Computed values

crystal & system & functional & remark & result \\
\hline
C$_{6}$H$_{13}$NO$_{4}$(aq) ⇌ H⁺(aq) + C$_{6}$H$_{12}$NO$_{4}$⁻(aq) & ligand, in any protonation state: bicinate & ωB97M-V/SMD//B3LYP-D4 with no outer waters and a literature proton hydration energy & this method missed its lab check; the method's mean absolute error on like measurements is 3.0 log units & ionisation constant pKa at 25 °C 10.0; standard Gibbs free energy of reaction at 25 °C 57.2 kJ mol⁻¹ \\
the aqueous equilibrium [Ni(NH3)2(H2O)4]²⁺ ⇌ [Ni(NH3)2(OH)(H2O)3]⁺ + H⁺ & - & r2SCAN-D4/SMD//B3LYP-D4 with 12 explicit outer waters & the same calculation in ωB97M-V/SMD missed its lab check; the method's mean absolute error on like measurements is 2.6 log units & ionisation constant pKa at 25 °C 4.9 \\
the aqueous equilibrium [Zn(C3H4N2)(H2O)5]²⁺ ⇌ [Zn(C3H4N2)(OH)(H2O)3]⁺ + H2O + H⁺ & ligand, in any protonation state: imidazole & ωB97M-V/C-PCM//B3LYP-D4 with no outer waters and a literature proton hydration energy & the same calculation in ωB97M-V/SMD missed its lab check & ionisation constant pKa at 25 °C 4.9 \\
reaction [Ni(C$_{5}$H$_{7}$O$_{2}$)(H$_{2}$O)$_{4}$]⁺(aq) ⇌ [Ni(C$_{5}$H$_{7}$O$_{2}$)(OH)(H$_{2}$O)$_{3}$](aq) + H⁺(aq) & ligand, in any protonation state: acetylacetonate & r2SCAN-D4/SMD//B3LYP-D4 with 12 explicit outer waters & the same calculation in ωB97M-V/SMD missed its lab check; the method's mean absolute error on like measurements is 2.6 log units & ionisation constant pKa at 25 °C 4.7 \\
aqueous equilibrium C4H16N3³⁺ ⇌ C4H15N3²⁺ + H⁺ & ligand, in any protonation state: diethylenetriamine & PBE0-D3(BJ)/SMD//B3LYP-D4 with 12 explicit outer waters & the method's mean absolute error on like measurements is 1.6 log units & ionisation constant pKa at 25 °C 4.5 \\
reaction [La(OH)$_{2}$(H$_{2}$O)$_{5}$]⁺(aq) ⇌ [La(OH)$_{3}$(H$_{2}$O)$_{4}$](aq) + H⁺(aq) & - & r2SCAN-D4/SMD//B3LYP-D4 with no outer waters and a literature proton hydration energy & the same calculation in ωB97M-V/SMD missed its lab check; the method's mean absolute error on like measurements is 4.0 log units & ionisation constant pKa at 25 °C 14.4 \\
ionization equilibrium [MoO$_{2}$F$_{3}$(H$_{2}$O)]⁻ ⇌ H⁺ + [MoO$_{2}$F$_{3}$(OH)]²⁻ in water & - & ωB97M-V/SMD//B3LYP-D4 with no outer waters and a literature proton hydration energy & this method missed its lab check; the method's mean absolute error on like measurements is 4.1 log units & ionisation constant pKa at 25 °C 9.3; standard Gibbs free energy of reaction at 25 °C 53.1 kJ mol⁻¹ \\
loss of H⁺ from [Pt(NH$_{3}$)$_{2}$(H$_{2}$O)$_{2}$]²⁺ to form [Pt(NH$_{3}$)$_{2}$(OH)(H$_{2}$O)]⁺ in aqueous solution & - & r2SCAN-D4/SMD//B3LYP-D4 with no outer waters and a literature proton hydration energy & the same calculation in ωB97M-V/SMD missed its lab check; the method's mean absolute error on like measurements is 4.0 log units & ionisation constant pKa at 25 °C 1.8 \\
reaction [VOCl(OH)(H$_{2}$O)$_{3}$]⁺(aq) ⇌ [VO$_{2}$Cl(H$_{2}$O)$_{3}$](aq) + H⁺(aq) & - & ωB97M-V/SMD//B3LYP-D4 with 12 explicit outer waters plus a DLPNO-CCSD(T) correction found without them & the same calculation in ωB97M-V/SMD missed its lab check; the method's mean absolute error on like measurements is 1.9 log units & ionisation constant pKa at 25 °C -5.1 \\
acid dissociation [Ga(C$_{3}$H$_{3}$O$_{4}$)(H$_{2}$O)$_{5}$]²⁺ ⇌ [Ga(C$_{3}$H$_{2}$O$_{4}$)(H$_{2}$O)$_{4}$]⁺ + H$_{2}$O + H⁺ in water & ligand, in any protonation state: malonate & ωB97M-V/SMD//B3LYP-D4 with 12 explicit outer waters plus a DLPNO-CCSD(T) correction found without them & the same calculation in ωB97M-V/SMD missed its lab check; the method's mean absolute error on like measurements is 1.9 log units & ionisation constant pKa at 25 °C -5.1 \\
the aqueous equilibrium [Ni(OH)2(H2O)4] ⇌ [Ni(OH)3(H2O)3]⁻ + H⁺ & - & r2SCAN-D4/SMD//B3LYP-D4 with 12 explicit outer waters & the same calculation in ωB97M-V/SMD missed its lab check; the method's mean absolute error on like measurements is 2.6 log units & ionisation constant pKa at 25 °C 8.6 \\
ionization equilibrium [VO(O$_{2}$)(OH)$_{2}$]⁻ ⇌ H⁺ + [VO$_{2}$(O$_{2}$)(OH)]²⁻ in water & ligand, in any protonation state: peroxide & PBE0-D3(BJ)/SMD//B3LYP-D4 with no outer waters and a literature proton hydration energy & the same calculation in ωB97M-V/SMD missed its lab check; the method's mean absolute error on like measurements is 4.1 log units & ionisation constant pKa at 25 °C 12.9 \\
the aqueous equilibrium [WO2F2(H2O)2] ⇌ [WO2F2(OH)(H2O)]⁻ + H⁺ & - & DLPNO-CCSD(T)/CBS//B3LYP-D4 plus ωB97M-V/SMD solvation with no outer waters and a literature proton hydration energy & the same calculation in ωB97M-V/SMD missed its lab check; the method's mean absolute error on like measurements is 4.4 log units & ionisation constant pKa at 25 °C 1.7 \\
reaction [Ru(C$_{6}$H$_{5}$N$_{3}$)(H$_{2}$O)$_{5}$]³⁺ ⇌ [Ru(C$_{6}$H$_{5}$N$_{3}$)(OH)(H$_{2}$O)$_{4}$]²⁺ + H⁺ in aqueous solution & ligand, in any protonation state: benzotriazole & ωB97M-V/C-PCM//B3LYP-D4 with no outer waters and a literature proton hydration energy & the same calculation in ωB97M-V/SMD missed its lab check & ionisation constant pKa at 25 °C -14.6 \\
loss of H⁺ from [In(H$_{3}$SiO$_{4}$)(H$_{2}$O)$_{5}$]²⁺ to form [In(H$_{3}$SiO$_{4}$)(OH)(H$_{2}$O)$_{4}$]⁺ in aqueous solution & ligand, in any protonation state: silicate & ωB97M-V/C-PCM//B3LYP-D4 with no outer waters and a literature proton hydration energy & the same calculation in ωB97M-V/SMD missed its lab check & ionisation constant pKa at 25 °C -5.1 \\
aqueous deprotonation reaction [WO(OH)2(H2O)3]⁺ → [WO(OH)3(H2O)2] + H⁺ & - & ωB97M-V/C-PCM//B3LYP-D4 with no outer waters and a literature proton hydration energy & the same calculation in ωB97M-V/SMD missed its lab check & ionisation constant pKa at 25 °C -5.4 \\